Relaxed structures from a DFT study of vanadium (V, which isn't a vacancy) on Si's site next to a vacancy of Si in SiC (P63mc)

They can include metastable forms and reference structures, such as a clean host or a free molecule. Learned potentials proposed many of the starting structures, and made any amorphous part.

A periodic cell (C200Si198V, charge -1, net moment 2 μB), relaxed in r2SCAN:
399
Lattice="15.3893 0 0 -7.6947 13.3275 0 0 0 20.1545" pbc="T T T"
Si -0.001 0 0.001
Si 3.077 0 0.001
Si 6.155 0 0.001
Si 9.233 0 0.001
Si 12.311 0 0.001
Si -1.54 2.666 0.001
Si 1.538 2.665 -0.001
Si 4.616 2.666 0.001
Si 7.694 2.666 0
Si 10.773 2.665 -0.001
Si -3.078 5.332 0
Si -0.002 5.331 0.001
Si 3.077 5.332 0
Si 6.155 5.332 0
Si 9.233 5.332 -0.001
Si -4.617 7.996 0.001
Si -1.54 7.996 0.001
Si 1.538 7.997 0.001
Si 4.616 7.997 0.001
Si 7.694 7.997 0.001
Si -6.157 10.662 0.001
Si -3.079 10.662 -0.001
Si 0 10.662 0
Si 3.077 10.662 0.001
Si 6.155 10.662 0.001
C -0.001 0 1.888
C 3.077 0 1.888
C 6.155 0 1.888
C 9.233 0 1.888
C 12.311 0 1.889
C -1.54 2.666 1.887
C 1.538 2.664 1.884
C 4.616 2.666 1.888
C 7.694 2.666 1.888
C 10.772 2.664 1.885
C -0.001 5.331 1.885
C 3.078 5.332 1.884
C 6.155 5.332 1.888
C 9.231 5.332 1.885
C 12.31 5.331 1.885
C -4.618 7.997 1.887
C -1.54 7.997 1.885
C 1.538 7.997 1.887
C 4.616 7.997 1.889
C 7.694 7.997 1.889
C -6.157 10.662 1.888
C -3.08 10.663 1.884
C 0.001 10.663 1.884
C 3.077 10.662 1.889
C 6.155 10.662 1.889
Si 0 1.779 2.52
Si 3.076 1.778 2.52
Si 6.155 1.777 2.52
Si 9.234 1.777 2.52
Si 12.311 1.778 2.52
Si -1.54 4.444 2.524
Si 1.539 4.442 2.517
Si 4.615 4.444 2.521
Si 7.694 4.443 2.52
Si 10.771 4.442 2.518
Si -3.078 7.107 2.524
Si -0.002 7.108 2.523
Si 3.075 7.108 2.522
Si 6.155 7.108 2.521
Si 9.234 7.108 2.521
Si -4.616 9.773 2.52
Si -1.54 9.775 2.517
Si 1.537 9.772 2.522
Si 4.615 9.773 2.521
Si 7.694 9.774 2.521
Si -6.156 12.439 2.52
Si -3.079 12.438 2.52
Si -0.001 12.438 2.521
Si 3.077 12.439 2.521
Si 6.155 12.44 2.521
C 0 1.777 4.413
C 3.077 1.777 4.414
C 6.155 1.777 4.415
C 9.232 1.776 4.414
C 12.311 1.777 4.414
C -1.541 4.443 4.412
C 1.542 4.44 4.399
C 4.615 4.443 4.414
C 7.693 4.443 4.414
C 10.768 4.441 4.402
C -3.08 7.107 4.412
C -0.002 7.108 4.409
C 3.075 7.108 4.415
C 6.154 7.109 4.416
C 9.233 7.109 4.414
C -4.617 9.775 4.413
C -1.54 9.778 4.399
C 1.537 9.772 4.415
C 4.616 9.774 4.416
C 7.694 9.774 4.415
C -6.156 12.44 4.414
C -3.079 12.44 4.414
C -0.001 12.438 4.414
C 3.077 12.439 4.416
C 6.155 12.439 4.415
Si 0 0.002 5.038
Si 3.078 0.001 5.038
Si 6.155 -0.001 5.038
Si 9.232 -0.001 5.039
Si 12.311 0.002 5.04
Si -1.537 2.671 5.038
Si 1.537 2.671 5.04
Si 4.615 2.667 5.038
Si 7.695 2.666 5.038
Si 10.772 2.669 5.038
Si 3.07 5.329 5.041
Si 6.153 5.331 5.039
Si 9.236 5.33 5.038
Si -4.612 7.996 5.038
Si 1.531 7.992 5.043
Si 4.613 7.995 5.04
Si 7.695 7.996 5.04
Si -6.154 10.662 5.038
Si -3.074 10.659 5.04
Si -0.006 10.657 5.041
Si 3.074 10.66 5.04
Si 6.155 10.662 5.039
Si -3.07 5.337 5.057
Si -0.01 5.337 5.053
Si -1.54 7.986 5.053
C 3.078 0.001 6.927
C 6.155 0 6.927
C -1.534 2.656 6.924
C 1.541 2.655 6.929
C 4.616 2.666 6.927
C 7.695 2.666 6.927
C 10.767 2.651 6.927
C 0.121 5.259 6.873
C 3.085 5.334 6.93
C 6.153 5.332 6.927
C 9.218 5.335 6.927
C 12.176 5.253 6.889
C -4.623 8.006 6.924
C 1.54 7.998 6.93
C 4.616 7.998 6.929
C 7.691 7.999 6.929
C -1.541 8.138 6.873
C -6.159 10.665 6.927
C -3.087 10.67 6.929
C 0.006 10.667 6.93
C 3.078 10.661 6.929
C 6.154 10.662 6.928
C -7.694 13.325 6.927
C 1.537 13.326 6.927
C 4.617 13.324 6.929
Si 12.327 3.55 7.543
Si 10.776 6.236 7.543
Si 1.539 0.888 7.557
Si 4.616 0.889 7.556
Si 7.694 0.888 7.556
Si 10.77 0.883 7.557
Si 13.853 0.887 7.557
Si -0.012 3.572 7.556
Si 3.072 3.557 7.554
Si 6.155 3.555 7.556
Si 9.238 3.557 7.553
Si 1.512 6.221 7.557
Si 4.613 6.22 7.557
Si 7.688 6.221 7.557
Si -3.069 8.867 7.556
Si -0.013 8.862 7.557
Si 3.071 8.882 7.557
Si 6.153 8.885 7.558
Si 9.233 8.889 7.557
Si -1.54 11.545 7.554
Si 1.537 11.548 7.557
Si 4.615 11.549 7.558
Si -4.618 11.552 7.557
Si 7.694 11.551 7.557
C 12.333 3.461 9.434
C 10.702 6.286 9.434
C 1.541 0.885 9.455
C 4.617 0.89 9.454
C 7.695 0.89 9.453
C 10.767 0.877 9.455
C 13.86 0.87 9.455
C 0.006 3.543 9.455
C 3.08 3.553 9.454
C 6.156 3.555 9.453
C 9.237 3.557 9.452
C 1.535 6.217 9.456
C 4.612 6.22 9.455
C 7.681 6.222 9.455
C -3.085 8.897 9.455
C -0.005 8.884 9.456
C 3.073 8.883 9.455
C 6.151 8.885 9.455
C 9.221 8.904 9.455
C 1.537 11.547 9.455
C 4.614 11.547 9.455
C 7.692 11.55 9.454
C -4.62 11.555 9.455
C -1.539 11.554 9.454
C -1.542 6.218 9.675
V -3.063 5.34 9.959
Si 3.079 0.001 10.076
Si 6.156 0 10.075
Si -1.515 2.644 10.081
Si 1.543 2.663 10.075
Si 4.617 2.666 10.075
Si 7.695 2.667 10.074
Si 10.769 2.655 10.078
Si 0.001 5.315 10.082
Si 3.071 5.331 10.075
Si 6.148 5.332 10.077
Si 9.222 5.334 10.078
Si -4.624 8.029 10.081
Si -1.553 8.007 10.082
Si 1.529 7.992 10.075
Si 4.611 7.996 10.076
Si 7.691 8.001 10.076
Si -6.159 10.671 10.078
Si -3.079 10.668 10.075
Si -0.004 10.658 10.075
Si 3.074 10.658 10.076
Si 6.153 10.661 10.076
Si -7.689 13.321 10.078
Si 1.535 13.322 10.077
Si 4.618 13.323 10.076
C 0.002 -0.001 11.969
C 3.079 0.001 11.968
C 6.156 0.002 11.967
C 9.232 -0.001 11.968
C 12.312 -0.001 11.967
C -1.534 2.662 11.97
C 1.542 2.664 11.969
C 4.618 2.666 11.967
C 7.695 2.666 11.966
C 10.77 2.661 11.966
C 0.016 5.324 11.981
C 3.079 5.33 11.968
C 6.153 5.331 11.968
C 9.228 5.332 11.966
C 12.301 5.326 11.982
C -4.618 8.003 11.97
C -1.538 8.015 11.981
C 1.538 7.997 11.968
C 4.615 7.997 11.967
C 7.693 7.998 11.967
C -6.156 10.665 11.969
C -3.078 10.667 11.969
C -0.001 10.665 11.968
C 3.077 10.662 11.967
C 6.155 10.662 11.967
Si 0.003 1.777 12.599
Si 3.079 1.777 12.597
Si 6.156 1.778 12.595
Si 9.233 1.775 12.596
Si 12.313 1.777 12.595
Si -1.535 4.448 12.586
Si 1.543 4.44 12.604
Si 4.616 4.443 12.597
Si 7.692 4.444 12.596
Si 10.769 4.441 12.589
Si -3.072 7.11 12.586
Si -0.003 7.107 12.594
Si 3.075 7.107 12.596
Si 6.154 7.109 12.596
Si 9.234 7.11 12.595
Si -4.616 9.778 12.599
Si -1.539 9.78 12.604
Si 1.536 9.773 12.596
Si 4.615 9.773 12.596
Si 7.694 9.775 12.596
Si -6.155 12.44 12.599
Si -3.078 12.441 12.597
Si -0.001 12.439 12.597
Si 3.077 12.438 12.596
Si 6.156 12.439 12.596
C 0.002 1.776 14.495
C 3.079 1.777 14.494
C 6.156 1.778 14.492
C 9.232 1.777 14.492
C 12.311 1.777 14.492
C -1.538 4.441 14.491
C 1.543 4.44 14.5
C 4.617 4.443 14.494
C 7.693 4.443 14.492
C 10.768 4.44 14.492
C -3.079 7.111 14.491
C -0.001 7.108 14.494
C 3.077 7.108 14.493
C 6.155 7.109 14.493
C 9.233 7.109 14.492
C -4.617 9.777 14.495
C -1.54 9.78 14.5
C 1.538 9.774 14.493
C 4.616 9.774 14.493
C 7.694 9.774 14.493
C -6.155 12.44 14.495
C -3.078 12.441 14.494
C 0 12.44 14.494
C 3.077 12.439 14.493
C 6.156 12.439 14.493
Si 0 0.001 15.116
Si 3.078 0.001 15.116
Si 6.156 0.001 15.116
Si 9.233 0 15.115
Si 12.311 0.001 15.115
Si -1.539 2.667 15.113
Si 1.541 2.665 15.118
Si 4.617 2.666 15.116
Si 7.694 2.666 15.115
Si 10.771 2.666 15.114
Si -3.079 5.331 15.108
Si 0 5.33 15.113
Si 3.078 5.331 15.118
Si 6.155 5.331 15.115
Si 9.233 5.331 15.114
Si -4.616 7.997 15.114
Si -1.54 7.998 15.113
Si 1.537 7.996 15.115
Si 4.616 7.997 15.115
Si 7.694 7.997 15.115
Si -6.156 10.663 15.116
Si -3.078 10.665 15.118
Si 0 10.664 15.118
Si 3.077 10.662 15.115
Si 6.155 10.662 15.115
C -0.001 0 17.006
C 3.078 0.001 17.006
C 6.155 0.001 17.005
C 9.233 0 17.004
C 12.311 0 17.004
C -1.539 2.665 17.004
C 1.539 2.665 17.007
C 4.617 2.666 17.005
C 7.694 2.666 17.004
C 10.772 2.665 17.004
C -3.079 5.331 17.001
C 0 5.331 17.004
C 3.078 5.332 17.006
C 6.155 5.332 17.004
C 9.233 5.332 17.004
C -4.618 7.997 17.004
C -1.54 7.997 17.004
C 1.539 7.997 17.005
C 4.616 7.997 17.005
C 7.694 7.997 17.004
C -6.157 10.663 17.006
C -3.079 10.663 17.007
C 0 10.663 17.006
C 3.078 10.662 17.005
C 6.155 10.662 17.005
Si 1.538 0.888 17.636
Si 4.616 0.889 17.636
Si 7.695 0.889 17.636
Si 10.772 0.889 17.635
Si 13.85 0.889 17.636
Si -0.001 3.555 17.635
Si 3.078 3.555 17.636
Si 6.156 3.555 17.636
Si 9.234 3.555 17.635
Si 12.311 3.555 17.634
Si -1.54 6.22 17.634
Si 1.538 6.22 17.635
Si 4.617 6.22 17.636
Si 7.694 6.22 17.635
Si 10.773 6.22 17.634
Si -3.078 8.885 17.635
Si -0.001 8.885 17.635
Si 3.077 8.885 17.636
Si 6.155 8.885 17.636
Si 9.233 8.885 17.636
Si -4.618 11.551 17.636
Si -1.539 11.551 17.636
Si 1.539 11.551 17.636
Si 4.616 11.551 17.636
Si 7.694 11.551 17.636
C 1.538 0.888 19.53
C 4.616 0.889 19.531
C 7.694 0.889 19.531
C 10.772 0.888 19.53
C 13.85 0.889 19.53
C -0.001 3.554 19.529
C 3.078 3.554 19.53
C 6.155 3.555 19.531
C 9.233 3.554 19.53
C 12.311 3.554 19.529
C -1.54 6.22 19.528
C 1.538 6.22 19.53
C 4.617 6.221 19.53
C 7.693 6.22 19.53
C 10.772 6.22 19.529
C -3.079 8.885 19.529
C -0.001 8.885 19.53
C 3.077 8.885 19.531
C 6.155 8.886 19.531
C 9.233 8.885 19.53
C -4.618 11.551 19.53
C -1.539 11.551 19.53
C 1.539 11.551 19.53
C 4.616 11.551 19.531
C 7.693 11.551 19.531

A periodic cell (C200Si198V, charge -2, net moment 1 μB), relaxed in r2SCAN:
399
Lattice="15.3893 0 0 -7.6947 13.3275 0 0 0 20.1545" pbc="T T T"
Si -0.001 0.001 0.002
Si 3.077 0 0.002
Si 6.155 -0.001 0.001
Si 9.234 0 0.001
Si 12.311 0.002 0.002
Si -1.54 2.669 0.007
Si 1.537 2.666 0.002
Si 4.616 2.666 0.002
Si 7.695 2.666 0.001
Si 10.773 2.666 0.003
Si -3.078 5.331 0.008
Si -0.003 5.33 0.008
Si 3.077 5.332 0.002
Si 6.155 5.332 0.001
Si 9.234 5.331 0.003
Si -4.616 7.994 0.005
Si -1.541 7.993 0.006
Si 1.537 7.995 0.004
Si 4.616 7.996 0.002
Si 7.695 7.996 0.002
Si -6.156 10.661 0.002
Si -3.079 10.661 0.001
Si 0 10.661 0.001
Si 3.077 10.662 0.002
Si 6.155 10.662 0.002
C -0.001 0.001 1.889
C 3.077 0 1.888
C 6.155 -0.001 1.887
C 9.233 -0.001 1.888
C 12.311 0.001 1.889
C -1.54 2.669 1.893
C 1.538 2.664 1.883
C 4.616 2.665 1.887
C 7.694 2.665 1.887
C 10.772 2.665 1.886
C -0.002 5.329 1.89
C 3.078 5.332 1.884
C 6.155 5.331 1.887
C 9.232 5.331 1.886
C 12.31 5.329 1.891
C -4.616 7.994 1.891
C -1.541 7.993 1.891
C 1.538 7.996 1.888
C 4.616 7.997 1.889
C 7.694 7.996 1.889
C -6.156 10.662 1.888
C -3.08 10.662 1.884
C 0.001 10.661 1.885
C 3.077 10.662 1.889
C 6.155 10.662 1.889
Si -0.001 1.781 2.525
Si 3.075 1.778 2.523
Si 6.155 1.777 2.521
Si 9.234 1.778 2.522
Si 12.311 1.781 2.527
Si -1.543 4.449 2.548
Si 1.539 4.442 2.526
Si 4.614 4.443 2.522
Si 7.695 4.443 2.522
Si 10.772 4.443 2.534
Si -3.078 7.1 2.541
Si -0.001 7.104 2.533
Si 3.075 7.106 2.525
Si 6.155 7.107 2.523
Si 9.234 7.106 2.525
Si -4.616 9.771 2.523
Si -1.54 9.772 2.52
Si 1.537 9.771 2.524
Si 4.616 9.773 2.523
Si 7.694 9.773 2.522
Si -6.157 12.44 2.522
Si -3.079 12.437 2.522
Si -0.001 12.437 2.521
Si 3.078 12.439 2.523
Si 6.155 12.441 2.523
C 0 1.779 4.415
C 3.077 1.776 4.414
C 6.154 1.775 4.413
C 9.23 1.774 4.413
C 12.311 1.778 4.416
C 1.543 4.441 4.399
C 4.616 4.442 4.413
C 7.69 4.441 4.412
C 10.769 4.442 4.411
C -1.543 4.45 4.434
C -3.08 7.102 4.428
C 0.003 7.107 4.414
C 3.077 7.108 4.416
C 6.155 7.108 4.415
C 9.232 7.108 4.416
C -4.618 9.774 4.414
C -1.54 9.777 4.401
C 1.539 9.773 4.415
C 4.617 9.774 4.416
C 7.694 9.774 4.415
C -6.157 12.44 4.414
C -3.079 12.437 4.414
C -0.001 12.437 4.413
C 3.078 12.439 4.416
C 6.155 12.44 4.415
Si 0 0.007 5.04
Si 3.078 0.001 5.039
Si 9.231 -0.001 5.04
Si 12.311 0.006 5.042
Si -1.538 2.68 5.049
Si 1.537 2.676 5.046
Si 4.614 2.666 5.038
Si 7.694 2.665 5.038
Si 10.77 2.672 5.045
Si 3.069 5.326 5.047
Si 6.153 5.328 5.041
Si 9.235 5.325 5.045
Si -4.611 7.993 5.045
Si 1.532 7.991 5.047
Si 4.613 7.994 5.042
Si 7.696 7.994 5.042
Si -6.154 10.662 5.04
Si -3.075 10.656 5.042
Si -0.004 10.656 5.042
Si 3.075 10.661 5.041
Si 6.155 10.663 5.04
Si -1.54 13.325 5.038
Si -3.072 5.335 5.141
Si -0.006 5.338 5.103
Si -1.537 7.98 5.052
C -0.001 0 6.927
C 12.313 -0.001 6.93
C 10.758 2.636 6.929
C -1.538 2.668 6.926
C 1.54 2.653 6.931
C 4.616 2.664 6.927
C 7.69 2.662 6.927
C 0.11 5.293 6.901
C 3.101 5.338 6.931
C 6.149 5.332 6.928
C 9.19 5.336 6.929
C 1.549 7.998 6.93
C 4.62 7.999 6.929
C 7.689 8 6.93
C 10.761 8 6.925
C -1.533 8.17 6.871
C -3.087 10.666 6.93
C 0.009 10.668 6.93
C 3.081 10.663 6.929
C 6.155 10.664 6.928
C 9.23 10.665 6.927
C -4.617 13.325 6.927
C -1.54 13.324 6.927
C 1.535 13.32 6.927
C 12.182 5.273 6.952
Si -0.011 3.614 7.543
Si 3.07 3.561 7.55
Si 9.236 3.558 7.547
Si 12.307 3.578 7.527
Si 1.508 6.202 7.545
Si 10.772 6.205 7.528
Si 1.539 0.894 7.554
Si 4.615 0.888 7.554
Si 7.694 0.886 7.554
Si 10.767 0.883 7.555
Si 13.852 0.903 7.554
Si 6.153 3.555 7.553
Si 4.615 6.217 7.554
Si 7.681 6.218 7.555
Si -3.078 8.86 7.559
Si 0.004 8.865 7.559
Si 3.075 8.88 7.556
Si 6.154 8.887 7.557
Si 9.233 8.884 7.556
Si -1.539 11.541 7.554
Si 1.538 11.549 7.556
Si -4.618 11.551 7.556
Si 4.617 11.553 7.556
Si 7.694 11.555 7.556
C 12.333 3.448 9.43
C 10.683 6.294 9.429
C 1.542 0.885 9.454
C 4.618 0.889 9.453
C 7.695 0.889 9.453
C 10.766 0.875 9.454
C 13.862 0.87 9.453
C 0.01 3.545 9.453
C 3.082 3.554 9.453
C 6.156 3.555 9.453
C 9.237 3.557 9.45
C 1.552 6.219 9.454
C 4.617 6.221 9.455
C 7.677 6.223 9.455
C -3.085 8.896 9.457
C 0.005 8.891 9.456
C 3.077 8.885 9.455
C 6.152 8.888 9.454
C 9.219 8.907 9.454
C 1.539 11.549 9.455
C 4.616 11.549 9.454
C -4.619 11.555 9.455
C -1.538 11.552 9.454
C 7.693 11.552 9.454
C -1.509 6.239 9.661
V -3.044 5.355 9.836
Si 3.078 0.002 10.074
Si 6.156 0 10.073
Si 12.314 -0.001 10.072
Si -1.514 2.649 10.07
Si 1.541 2.667 10.068
Si 4.616 2.667 10.072
Si 7.698 2.668 10.071
Si 10.774 2.658 10.072
Si 0.013 5.321 10.065
Si 3.075 5.332 10.072
Si 6.149 5.333 10.075
Si 9.223 5.337 10.073
Si -4.628 8.024 10.075
Si -1.544 8.011 10.076
Si 1.535 7.988 10.07
Si 4.613 7.996 10.073
Si 7.691 8 10.073
Si -6.16 10.671 10.075
Si -3.079 10.666 10.072
Si 0 10.659 10.074
Si 3.077 10.659 10.073
Si 6.154 10.663 10.074
Si -7.69 13.324 10.074
Si 1.537 13.323 10.075
C 12.298 5.326 11.936
C 0.003 0 11.968
C 3.079 0.001 11.967
C 6.156 0.001 11.966
C 9.232 0 11.968
C 12.312 0 11.965
C -1.534 2.662 11.964
C 1.544 2.664 11.967
C 4.619 2.666 11.966
C 7.695 2.666 11.965
C 10.77 2.661 11.963
C 0.018 5.325 11.974
C 3.082 5.329 11.969
C 6.154 5.33 11.968
C 9.227 5.333 11.964
C -4.62 8.004 11.967
C -1.537 8.016 11.978
C 1.54 7.997 11.967
C 4.616 7.997 11.967
C 7.693 7.999 11.966
C -6.156 10.666 11.969
C -3.078 10.667 11.968
C 0 10.665 11.969
C 3.078 10.662 11.967
C 6.156 10.663 11.967
Si 0.002 1.78 12.594
Si 3.078 1.778 12.594
Si 6.157 1.778 12.593
Si 9.235 1.778 12.592
Si 12.314 1.781 12.589
Si 1.541 4.441 12.599
Si 4.616 4.443 12.595
Si 7.695 4.444 12.593
Si 10.78 4.448 12.57
Si -1.545 4.455 12.563
Si -3.073 7.097 12.566
Si -0.003 7.105 12.587
Si 3.076 7.106 12.593
Si 6.155 7.108 12.594
Si 9.235 7.109 12.59
Si -4.615 9.775 12.596
Si -1.539 9.778 12.602
Si 1.537 9.772 12.593
Si 4.616 9.774 12.594
Si 7.695 9.775 12.594
Si -6.155 12.441 12.596
Si -3.078 12.44 12.595
Si 0 12.439 12.595
Si 3.078 12.44 12.593
Si 6.157 12.441 12.594
C 0.002 1.777 14.493
C 3.079 1.777 14.493
C 6.156 1.778 14.492
C 9.233 1.777 14.491
C 12.311 1.778 14.489
C -1.54 4.443 14.48
C 1.543 4.44 14.498
C 4.618 4.442 14.494
C 7.694 4.443 14.492
C 10.769 4.441 14.484
C -3.079 7.109 14.481
C 0 7.109 14.49
C 3.078 7.108 14.493
C 6.156 7.109 14.492
C 9.233 7.109 14.49
C -4.616 9.776 14.494
C -1.539 9.779 14.499
C 1.539 9.774 14.493
C 4.617 9.774 14.492
C 7.695 9.775 14.493
C -6.155 12.44 14.494
C -3.078 12.441 14.494
C 0 12.44 14.494
C 3.078 12.44 14.492
C 6.156 12.44 14.492
Si 0 0.002 15.114
Si 3.079 0.001 15.115
Si 6.156 0.001 15.114
Si 9.234 0.001 15.113
Si 12.312 0.003 15.113
Si -1.539 2.671 15.107
Si 1.54 2.666 15.116
Si 4.617 2.666 15.114
Si 7.695 2.666 15.113
Si 10.773 2.669 15.109
Si -3.079 5.331 15.101
Si -0.003 5.33 15.107
Si 3.078 5.33 15.116
Si 6.156 5.331 15.114
Si 9.236 5.33 15.109
Si -4.614 7.995 15.108
Si -1.541 7.995 15.108
Si 1.537 7.995 15.113
Si 4.616 7.996 15.114
Si 7.696 7.996 15.113
Si -6.155 10.663 15.115
Si -3.078 10.664 15.117
Si 0 10.663 15.116
Si 3.077 10.662 15.114
Si 6.156 10.663 15.114
C -0.001 0 17.005
C 3.078 0 17.005
C 6.156 0 17.005
C 9.234 0 17.004
C 12.312 0.001 17.004
C -1.539 2.667 17.001
C 1.539 2.665 17.006
C 4.617 2.666 17.005
C 7.695 2.666 17.004
C 10.773 2.666 17.002
C -3.078 5.331 16.998
C -0.001 5.331 17.001
C 3.078 5.332 17.006
C 6.156 5.332 17.004
C 9.234 5.331 17.002
C -4.617 7.996 17.002
C -1.54 7.996 17.002
C 1.538 7.997 17.004
C 4.617 7.997 17.004
C 7.695 7.997 17.004
C -6.156 10.662 17.005
C -3.079 10.663 17.007
C 0.001 10.662 17.006
C 3.078 10.662 17.004
C 6.155 10.663 17.004
Si 1.538 0.889 17.636
Si 4.617 0.889 17.636
Si 7.695 0.889 17.635
Si 10.773 0.89 17.635
Si 13.85 0.891 17.635
Si -0.002 3.555 17.635
Si 3.077 3.554 17.636
Si 6.156 3.555 17.635
Si 9.235 3.555 17.634
Si 12.312 3.556 17.634
Si -1.541 6.219 17.634
Si 1.536 6.219 17.635
Si 4.617 6.22 17.636
Si 7.696 6.22 17.635
Si 10.774 6.219 17.634
Si -3.078 8.883 17.635
Si -0.002 8.883 17.635
Si 3.077 8.885 17.636
Si 6.156 8.885 17.636
Si 9.235 8.884 17.635
Si -4.617 11.551 17.636
Si -1.539 11.55 17.636
Si 1.539 11.551 17.636
Si 4.617 11.552 17.635
Si 7.694 11.551 17.636
C 1.538 0.888 19.53
C 4.616 0.888 19.53
C 7.694 0.888 19.53
C 10.772 0.889 19.529
C 13.85 0.89 19.531
C -0.001 3.554 19.53
C 3.078 3.554 19.53
C 6.155 3.554 19.53
C 9.233 3.554 19.529
C 12.311 3.555 19.529
C -1.54 6.218 19.529
C 1.537 6.219 19.53
C 4.617 6.22 19.529
C 7.694 6.22 19.529
C 10.773 6.219 19.53
C -3.078 8.884 19.53
C -0.002 8.884 19.53
C 3.077 8.885 19.53
C 6.155 8.885 19.531
C 9.234 8.884 19.531
C -4.618 11.551 19.53
C -1.539 11.55 19.53
C 1.539 11.551 19.53
C 4.617 11.551 19.531
C 7.694 11.551 19.531
